Calculated properties

Formula, Symmetry, Case, Functional, Remark, Result
non-crystalline InGaZnO4, -, "O atom (bonded to 2 In and 1 Zn; 3.01 Å from the defect) at an O vacancy (charge +2; the missing O was bonded to 1 In, 1 Ga and 1 Zn; nearest metals In at 2.1 Å, Ga at 2.3 Å, Zn at 2.4 Å, In at 3.0 Å and In at 3.4 Å)", LAK on r2SCAN geometries, such values missed their lab check; a learned potential made the glass, ¹⁷O quadrupolar coupling constant C_Q 4.29 MHz
clean (0001) facet of Ru, -, "reaction [C6H17N2Si]* + Hf(OtBu)4 → OtBu* + [C6H17N2Si]Hf(OtBu)3* (Hf(OtBu)4 = tetrakis(tert-butoxo)hafnium) at a full inhibitor layer of bis(dimethylamino)dimethylsilane (bound by SiMe2(NMe2)2 → SiC6H17N2* + ½ H2; 1.9 per nm²), less one molecule per cell,, 10 Pa gas pressure, 1.57 nm² cell", transition-state theory on rev-vdW-DF2//r2SCAN+rVV10, "not checked against measurements; from a constrained structure, not a true saddle; with estimated vibrations", "log10 k_fwd (k_fwd in s⁻¹, adsorbed reactant) at 250 °C -16.8"
OH-terminated amorphous SiO2 (4.1 OH nm⁻²), -, "Cl atom (in Cl5Si2; bonded to Si; one of 5 alike) of the adsorbed product of the step O-H* + Si2Cl6 → O-Si(SiCl3)Cl2* + HCl (SiCl3 = trichlorosilyl), coverage = 0.69/nm2", r2SCAN ΔSCF on r2SCAN+rVV10 geometries, "not checked against measurements; one small patch, and a learned potential made the glass; the surface is metastable, as it has a lower form; the product may have lower forms", "Cl 2p3/2 core-level shift with respect to Si-bound Cl in gaseous Si2Cl6 -0.61 eV; initial-state contribution to the Cl 2p3/2 core-level shift relative to Cl bonded to Si in gas-phase Si2Cl6 0.01 eV; electronic relaxation part of the chlorine 2p3/2 XPS shift, referenced to Cl attached to Si in Si2Cl6 vapour -0.62 eV"
B3 AlP, -, point defect Cu_i, DD-RSH-CAM, a lower state may be missing; this method missed its lab check, max. stable charge state q 1 e; minimum stable charge q_min 0.00 e
amorphous Al2O3 with 7.2 OH per nm², -, "surface Al atom (bonded to 4 O; 3.4 Å below the adsorbate-free surface's top heavy atom) beside intact adsorbed MoF6, coverage 0.90 per nm²", r2SCAN ΔSCF on r2SCAN+rVV10 geometries, "its lab check passed, but had no case like this; one small patch, and a learned potential made the glass; the surface is metastable, as it has a lower form; includes a rearrangement of the slab; its calibration, in a metal, may not carry over; at best metastable, as a reacted form is lower; a bond of the surface opens", Al 2p3/2 XPS peak position on a binding-energy scale zeroed at the adsorbate-free surface's vacuum level and calibrated with one measured line 79.95 eV
4-layer stack of InSe in AbbA BccB CaaC AbbA stacking, -, "registry given bottom first, anions in caps, symmetric dual-gate FET doping, electronic T = 300 K, frozen ions", DFT-LDA, not checked against measurements, fraction of carriers in layer 3 from the bottom at an electron density of 1×10¹³ cm⁻² 0.27; fraction of carriers in layer 4 from the bottom at an electron density of 1×10¹³ cm⁻² 0.24; fraction of carriers in layer 1 from the bottom at an electron density of 3×10¹³ cm⁻² 0.25; fraction of carriers in layer 2 from the bottom at an electron density of 3×10¹³ cm⁻² 0.25; fraction of carriers in layer 3 from the bottom at an electron density of 3×10¹³ cm⁻² 0.25; fraction of carriers in layer 4 from the bottom at an electron density of 3×10¹³ cm⁻² 0.26
(0001) surface of β-Si3N4 covered by 6.0 NH2 and 6.0 NH per nm², -, "reaction N-BCl2* + NH3 + NH3 → N-BCl(NH2)* + NH3·HCl (co-reactant's ligand exchange; following N-H* + BCl3 → N-BCl2* + HCl; the grafted B is bonded to one NH of the surface), 1.50 nm² supercell", r2SCAN+rVV10, -, Bader charge of the reacting B atom at the transition state 2.25 e; Bader charge of the reacting Cl atom at the transition state -0.81 e; Bader charge of the reacting H atom at the transition state 0.53 e
CH3CCHC(CH)O* + O* → CH3CCHC(C)O* + OH* step on the (321) surface of Mo, -, -, rev-vdW-DF2, -, "r(C···H) of the scissile bond in the transition structure 1.53 angstrom; TS H···O distance (bond formation) 1.27 angstrom; absolute value of the transition-state imaginary frequency, frozen slab 1486 cm^-1; net Bader charge of the adsorbate at the transition state -3.03 e; ΔZPE‡ (forward) -0.10 eV"
Mo1 Si2, I4/mmm, point defect Pt_Mo, RPBE, not checked against measurements, "ΔEf relative to the most stable Pt site (Mo-rich limit set by E_f = 0 for a native defect) 3.29 eV; ΔEf relative to the most stable Pt site (Si-rich limit set by E_f = 0 for a native defect) 0.00 eV; formation energy above that of the most favorable Pt site, for chemical potentials at the middle of their allowed range 0.00 eV"
4H-SiC, P63mc, "point defect Se_C, 4H, hexagonal carbon site, neutral charge state", r2SCAN meta-GGA, -, d_Se–Si (3 nearest Si) 2.24 angstrom; force constant k of the Se–Si stretch (3 nearest Si atoms) 11.0 eV/Å²; 4th shortest Se–Si interatomic distance 2.47 angstrom; Se–Si stretching force constant for the 4th nearest Si atom 3.0 eV/Å²
Si vacancy near the interface of SiO2 on 4H-SiC(11-20), -, "2.2 Å into the 4H-SiC from interface 2, at a site bonded to 4 C, Fermi level at the VBM of 4H-SiC, against Si", HISS, one site in one model; the defect moves or rebonds away from this site; includes a wider rearrangement of the stack; not checked against measurements, defect formation energy in charge state +2 0.79 eV; defect formation energy in charge state +1 2.14 eV; defect formation energy in charge state 0 5.11 eV; defect formation energy in charge state -1 7.48 eV; defect formation energy in charge state -2 11.19 eV
"h-BN-like ZnO with 8.33% Cd substitution on the cation sublattice, layers constrained to be planar", -, "cell and ions relaxed to zero stress, single Zn44Cd4O48 SQS cell", r2SCAN meta-GGA, not checked against measurements, ΔE relative to wurtzite 114.9 meV per formula unit
two-atom system of uncharged Ca and Tl in free space, -, "lowest state found, E(AB) − E(A) − E(B)", scalar-relativistic Hartree-Fock, not checked against measurements, pair potential V(r) at r = 0.3 Å 9248.9 eV; pair potential V(r) at r = 0.35 Å 6228.6 eV; pair potential V(r) at r = 0.4 Å 4302.7 eV; pair potential V(r) at r = 0.45 Å 3050.4 eV; pair potential V(r) at r = 0.5 Å 2225.7 eV; pair potential V(r) at r = 0.6 Å 1265.6 eV
two-atom system of uncharged O and La in free space, -, "lowest state found, E(AB) − E(A) − E(B)", scalar-relativistic Hartree-Fock, not checked against measurements, pair potential V(r) at r = 0.2 Å 8139.8 eV; pair potential V(r) at r = 0.25 Å 5003.8 eV; pair potential V(r) at r = 0.3 Å 3307.3 eV; pair potential V(r) at r = 0.4 Å 1640.8 eV; pair potential V(r) at r = 0.45 Å 1185.1 eV; pair potential V(r) at r = 0.5 Å 870.7 eV
two-atom system of uncharged Ca and As in free space, -, "lowest state found, a positive value means As is the positive end of the dipole", scalar-relativistic r2SCAN, -, dipole moment with the atoms 0.5 Å apart -3.09 D; dipole moment with the atoms 0.6 Å apart -3.49 D; dipole moment with the atoms 0.7 Å apart -3.54 D; dipole moment with the atoms 0.8 Å apart -3.49 D; dipole moment with the atoms 0.9 Å apart -4.41 D; dipole moment with the atoms 1 Å apart -4.33 D
"HfO2:V,N (antipolar Pbca, V = 3.12% of cations, N = 1.56% of anions)", -, "cell and ions relaxed to zero stress, single Hf31VO63N SQS cell", HSE06 on r2SCAN+rVV10 geometries, not checked against measurements, "shift of the highest occupied level from its position in the polar Pca2_1 phase, using anion alignment -0.07 eV; ΔE_CBM vs polar Pca21 phase (anion alignment) 0.07 eV"
bare monoclinic HfO2(-111), -, "surface Hf atom (bonded to 6 O and H; 0.9 Å below the adsorbate-free surface's top heavy atom) beside reacted B2H6 (rearranged), coverage 0.76 per nm²", r2SCAN ΔSCF on r2SCAN+rVV10 geometries, "its lab check passed, but had no case like this; its calibration, in a metal, may not carry over; other products may be lower; less sure for a transition metal in a compound", Hf 4f7/2 XPS peak position on a binding-energy scale zeroed at the adsorbate-free surface's vacuum level and calibrated with one measured line 21.64 eV
"near-interfacial V_O defect with one H atom added, a-HfO2 on a-InGaZnO4", -, "within non-crystalline HfO2, 5.7 Å from interface no. 1", TASK, one site in one model; shallow levels aren't counted; the passivant doesn't stay bonded at the defect; includes a wider rearrangement of the stack, most stable charge state over the full EF range of the a-InGaZnO4 bandgap 3 e
amorphous InGaO_x (In/Ga = 1/1), -, "O atom (bonded to 2 In and 1 Ga; 3.29 Å from the defect) at an O vacancy (charge 0; the missing O was bonded to 2 In and 1 Ga; nearest metals Ga at 1.7 Å, In at 1.9 Å, In at 2.0 Å, Ga at 3.7 Å and In at 3.7 Å)", r2SCAN meta-GGA, not checked against measurements; a learned potential made the glass; the structure isn't a minimum in HSE06; with the core hole its sign may differ, "O 1s XPS binding energy shift (initial-state approximation) referenced to the mean of all O sites in the defect-free film -0.46 eV; O 1s BE shift (initial state only, same atom, defective minus pristine) 0.17 eV"
bare Si(100) in the p(2×2) buckled-dimer reconstruction, -, "O atom (bonded to C, and to Si of the surface) of intact adsorbed acetone, coverage = 0.85/nm2", r2SCAN ΔSCF on r2SCAN+rVV10 geometries, not checked against measurements, core-level O 1s binding-energy shift (relative to O bonded to C in gaseous acetone) -1.85 eV; initial-state part of the O 1s shift (relative to O bonded to C in gaseous acetone) 0.88 eV; final-state (screening) part of the O 1s shift (relative to O bonded to C in gaseous acetone) -2.73 eV
4H-SiC (P63mc) doped with aluminum to 3.0×10²¹ cm⁻³ (6.25% of the carbon sites), -, "dopants: neutral and periodic, site: hexagonal, neighbors: 4 Si, lattice: undoped r2SCAN, site symmetry: 3m, SOC: off", TASK on r2SCAN geometries, "not checked against measurements; another form is close in energy, and other methods may prefer it", theoretical mean energy of the second-lowest majority-spin impurity band in the gap (above the valence band edge) 1.47 eV; theoretical bottom of the second-lowest majority-spin impurity band in the gap (above the valence band edge) 1.03 eV; theoretical top of the second-lowest majority-spin impurity band in the gap (above the valence band edge) 2.91 eV; filling of the second-lowest majority-spin impurity band in the gap 97 %; share on Al of the second-lowest majority-spin impurity band in the gap 22 %; contribution of the neighbors of Al to the second-lowest majority-spin impurity band in the gap 32 %
L10 TiIr, -, geometry optimized at the r²SCAN level, LAK + Boltzmann transport with a constant mean free path, not checked against measurements; the lattice has imaginary phonons at 295 K in one or more functionals, "orbital MR (B ⊥ I, Bλ = 100 T nm, three-axis average) 0.40 %; orbital MR (B ⊥ I, Bλ = 1000 T nm, three-axis average) 17 %; ordinary (orbital) longitudinal magnetoresistance averaged over three axes at a field–mean-free-path product of 100 T nm 0.11 %; ordinary (orbital) longitudinal magnetoresistance averaged over three axes at a field–mean-free-path product of 1000 T nm 3.4 %"
amorphous InGaO_x (In/Ga = 3/1), -, "In atom (bonded to 6 O; 3.19 Å from the defect) at an O vacancy holding one H (charge -1; as H on metal; the missing O was bonded to 1 In and 2 Ga; nearest metals Ga at 1.7 Å, Ga at 1.9 Å, In at 2.0 Å, In at 3.2 Å and Ga at 3.2 Å)", r2SCAN meta-GGA, "not checked against measurements; a learned potential made the glass; it may ionize in a larger cell; metals trap two of the electrons, and in HSE06 such forms are almost never as stable as charge +1; without the cell's charged background, about 0.2 eV higher per unit of positive charge; with the core hole its sign may differ", "In 1s XPS binding energy shift (initial-state approximation) referenced to the mean of all In sites in the defect-free film 0.27 eV; In 1s BE shift (initial state only, same atom, defective minus pristine) 0.01 eV"
gaseous TaEtCl⁺, -, "triplet, rearranged, cation of: chloro(ethyl)tantalum", ωB97M-V//ωB97X-D3(BJ), "the singlet is spin-contaminated, so the true gap is probably about twice this", Eel(S = 0) − Eel(S = 1) 0.10 eV
wurtzite GaN, P63mc, "As on N's site next to a vacancy of N, charge +3", r2SCAN meta-GGA, "such values missed their lab check, which had only other elements", Ga 2p EB(defective) − EB(pristine) in the initial-state picture for an atom 1.7 Å from the defect centre 2.14 eV; Ga 2p EB(defective) − EB(pristine) in the initial-state picture for an atom 2.5 Å from the defect centre 1.36 eV; average change in gallium 2p binding energy from its perfect-crystal value for 2 atoms 2.8 Å from the defect center (initial-state approximation) 2.03 eV; average change in gallium 2p binding energy from its perfect-crystal value for 2 atoms 3.4 Å from the defect center (initial-state approximation) 1.06 eV; Ga 2p EB(defective) − EB(pristine) in the initial-state picture for an atom 3.7 Å from the defect centre 1.97 eV
clean RuAl(110) slab, -, "Sn atom (bonded to 3 Cl, and to Ru of the surface) of intact adsorbed SnCl4, coverage = 1.00/nm2", r2SCAN ΔSCF on r2SCAN+rVV10 geometries, "its lab check passed, but had no case like this; partly dissociated, with a bond stretched by over 18%; its calibration, in a metal, may not carry over; at best metastable, as a reacted form is lower", Sn 3d5/2 core-level binding energy relative to EF (calibrated against one experimental peak) 485.88 eV
unsupported (112) thin film of I41/amd anatase TiO2 with a thickness of 6 metal-atom layers, -, "29 Å² surface cell, 4 H2O added to each of the top and bottom faces", r2SCAN on r2SCAN+rVV10 geometries, not checked against measurements; these methods wrongly put other TiO2 phases below rutile, 0 K formation energy E_f relative to bulk rutile (P42/mnm) and H2O(g) -317.9 meV per cation; excess energy of the underlying bulk polymorph over bulk rutile (P42/mnm) -42.5 meV per cation
wurtzite AlN with Ca on 25% of the cation sites and Hf on 25% of the cation sites, -, "stress-free, one quasi-random Al24Ca12Hf12N48 cell, single domain", DFT-LDA, not checked against measurements, "piezoelectric coefficient e33 3.00 C m⁻²; piezoelectric coefficient e31 -0.61 C m⁻²; piezoelectric coefficient e15 -0.30 C m⁻²; effective thin-film piezoelectric coefficient e31,f -3.20 C m⁻²"
"GaN:Zn (P63mc, [Zn] = 1.2×10²¹ cm⁻³, 2.78% of Ga sites)", -, "neutral dopants in a periodic supercell, undoped r2SCAN lattice parameters, without SOC", LAK on r2SCAN geometries, the same calculation in HSE06 missed its lab check, "optical mass for E ∥ c in the rigid-band model of the undoped crystal at matched hole density 1.47 mₑ; m_opt,⊥c of the pristine host under rigid-band hole doping to the same carrier concentration 1.45 mₑ"
"NH2/H-terminated AlN(10-10) (one NH2 on each surface Al, one H on each surface N)", -, "band of the N-H stretch of hydrogen-bonded NH bonded to Al and Hf (one mode per cell) at the reacting site after the step N-H* + HfCl4 → N-HfCl3* + HCl, 0.9 nm² surface cell", r2SCAN+rVV10, the product may have lower forms, avg. bond length (stretching bonds) 1.033 angstrom; H···N hydrogen-bond length 2.04 angstrom
gas-phase reaction GeMe3(OMe) → GeMe3 + OMe, -, -, a collision-limit estimate on PBE0-D3(BJ), not checked against measurements, log10 of the upper limit to the high-pressure-limit rate constant (s⁻¹) at 200 °C -22.1; log10 of the upper limit to the high-pressure-limit rate constant (s⁻¹) at 300 °C -15.0; log10 of the upper limit to the high-pressure-limit rate constant (s⁻¹) at 400 °C -10.0
an O vacancy with added N near the interface of amorphous Al2O3 on amorphous InGaZnO4, -, 1.2 Å into the amorphous Al2O3 from interface 1, HSE06 hybrid DFT, one site in one model, "net spin polarization N↑ − N↓ in charge state +2 1 Bohr magnetons; length of the shortest bond formed by the N atom, with O, charge state +2 1.308 angstrom; intrinsic atomic orbital (IAO) partial charge of N in charge state +2 -0.34 e; Hirshfeld spin on the main spin-bearing atom, N, q = +2 0.53 Bohr magnetons"